HSE06 gives C at an interstitial site (C$_{i}$) in orthorhombic antimony selenide a shortest C–Se bond length, q = +4 of 1.77 angstrom, a shortest C–Se bond length, q = +2 of 1.97 angstrom and a shortest C–Se bond length, q = -2 of 1.91 angstrom.